{"compound": "SiF₃-CH₂SiH₃ Si-C bond oxidation by aqueous H₂O₂, cluster model of SiC or SiCO", "system": "3 further explicit waters, etchant at 1 mol/L, multistep oxidation", "method": "ωB97M-V/SMD//B3LYP-D4", "remark": "this method missed its lab check; probably too high, as this functional overestimates saddles with a long O-O bond", "electronic part (gas phase) of the Gibbs activation barrier at 25 °C [kJ/mol]": 66.9, "implicit-solvent correction to the activation free energy at 25 °C [kJ/mol]": 9.5, "contribution of the zero-point energy change to the free energy of activation at 25 °C [kJ/mol]": 2.2, "thermal enthalpy correction to ΔG‡ (excluding ZPE) at 25 °C [kJ/mol]": -1.9, "−TΔ‡S (25 °C) [kJ/mol]": 55.7}
{"compound": "aqueous cleavage of the Si-O bond of Si-OH at a bridgehead of the cage Si(OSiH2O)3SiH (a cluster model of SiO2) by water (helped by H3PO4)", "system": "3 further explicit waters, etchant at 1 mol/L, associative path", "method": "ωB97M-V/SMD//B3LYP-D4", "remark": "this method missed its lab check", "electronic part (gas phase) of the Gibbs activation barrier at 25 °C [kJ/mol]": -30.5, "implicit-solvent correction to the activation free energy at 25 °C [kJ/mol]": 44.7, "contribution of the zero-point energy change to the free energy of activation at 25 °C [kJ/mol]": 0.0, "thermal enthalpy correction to ΔG‡ (excluding ZPE) at 25 °C [kJ/mol]": -4.1, "−TΔ‡S (25 °C) [kJ/mol]": 69.4}
{"compound": "the aqueous oxidation of the Si-Ge bond of Si(OH)F2-GeH3 (a cluster model of SiGe) by HO2⁻", "system": "3 further explicit waters, etchant at 1 mol/L, multistep oxidation", "method": "ωB97M-V/SMD//B3LYP-D4", "remark": "this method missed its lab check; another of the molecules may react from a side branch more easily; rough, as its top isn't a saddle; ωB97M-V's barriers for Ge and SiGe are far above those from measured etch rates", "electronic part (gas phase) of the Gibbs activation barrier at 25 °C [kJ/mol]": 41.1, "implicit-solvent correction to the activation free energy at 25 °C [kJ/mol]": 5.8, "contribution of the zero-point energy change to the free energy of activation at 25 °C [kJ/mol]": -3.8, "thermal enthalpy correction to ΔG‡ (excluding ZPE) at 25 °C [kJ/mol]": -3.7, "−TΔ‡S (25 °C) [kJ/mol]": 7.9}
{"compound": "aqueous oxidation of the Si-As bond of SiH2(OH)-AsH2 (a cluster model of arsenic-doped silicon) by peracetic acid with HF", "system": "3 further explicit waters, etchant at 1 mol/L, its parts already together, multistep oxidation", "method": "ωB97M-V/SMD//B3LYP-D4", "remark": "this method missed its lab check", "electronic part (gas phase) of the Gibbs activation barrier at 25 °C [kJ/mol]": 12.6, "implicit-solvent correction to the activation free energy at 25 °C [kJ/mol]": 17.4, "contribution of the zero-point energy change to the free energy of activation at 25 °C [kJ/mol]": 2.6, "thermal enthalpy correction to ΔG‡ (excluding ZPE) at 25 °C [kJ/mol]": -2.9, "−TΔ‡S (25 °C) [kJ/mol]": 58.1}
{"compound": "aqueous cleavage of the Si-Si bond of SiH(OH)-SiH2 in the ring SiH(OH)(SiH2)5 (a cluster model of amorphous silicon) by F⁻", "system": "3 further explicit waters, etchant at 1 mol/L, associative path", "method": "ωB97M-V/SMD//B3LYP-D4", "remark": "this method missed its lab check; rough, as its top isn't a saddle", "electronic part (gas phase) of the Gibbs activation barrier at 25 °C [kJ/mol]": -137.6, "implicit-solvent correction to the activation free energy at 25 °C [kJ/mol]": 109.4, "contribution of the zero-point energy change to the free energy of activation at 25 °C [kJ/mol]": 10.3, "thermal enthalpy correction to ΔG‡ (excluding ZPE) at 25 °C [kJ/mol]": -4.1, "−TΔ‡S (25 °C) [kJ/mol]": 65.6}
{"compound": "wet-etch step in which aqueous HF₂⁻ breaks the Si-O bond of SiH(OSiH₃)₂-OSiH₃ (a cluster representing HSQ)", "system": "3 further explicit waters, etchant at 1 mol/L, associative path", "method": "ωB97M-V/SMD//B3LYP-D4", "remark": "this method missed its lab check", "electronic part (gas phase) of the Gibbs activation barrier at 25 °C [kJ/mol]": -49.5, "implicit-solvent correction to the activation free energy at 25 °C [kJ/mol]": 33.4, "contribution of the zero-point energy change to the free energy of activation at 25 °C [kJ/mol]": 6.3, "thermal enthalpy correction to ΔG‡ (excluding ZPE) at 25 °C [kJ/mol]": -3.2, "−TΔ‡S (25 °C) [kJ/mol]": 64.5}
{"compound": "aqueous-phase hydrolysis of the Si–O linkage in Si(CH₃)F₂-OSiH₃, a cluster mimicking a low-dielectric-constant organosilicate, with the assistance of H₃PO₄", "system": "3 further explicit waters, etchant at 1 mol/L, associative path", "method": "ωB97M-V/SMD//B3LYP-D4", "remark": "this method missed its lab check", "electronic part (gas phase) of the Gibbs activation barrier at 25 °C [kJ/mol]": -13.4, "implicit-solvent correction to the activation free energy at 25 °C [kJ/mol]": 20.9, "contribution of the zero-point energy change to the free energy of activation at 25 °C [kJ/mol]": -5.0, "thermal enthalpy correction to ΔG‡ (excluding ZPE) at 25 °C [kJ/mol]": -1.9, "−TΔ‡S (25 °C) [kJ/mol]": 60.5}
{"compound": "Ge–O bond cleavage in Ge(OH)₃-OSiH₃ (a cluster model of SiGe oxide) by HF in aqueous solution", "system": "no further explicit waters, etchant at 1 mol/L, associative path", "method": "ωB97M-V/SMD//B3LYP-D4", "remark": "this method missed its lab check", "electronic part (gas phase) of the Gibbs activation barrier at 25 °C [kJ/mol]": 66.2, "implicit-solvent correction to the activation free energy at 25 °C [kJ/mol]": 22.8, "contribution of the zero-point energy change to the free energy of activation at 25 °C [kJ/mol]": -10.5, "thermal enthalpy correction to ΔG‡ (excluding ZPE) at 25 °C [kJ/mol]": -3.3, "−TΔ‡S (25 °C) [kJ/mol]": 7.0}